DFT results

v2-sregTM run on alpha-MoB2, Cu substituting for Mo, 12.5% Cu finished: density of states within about 0.4 eV of the Fermi level = 0.453 states/eV per atom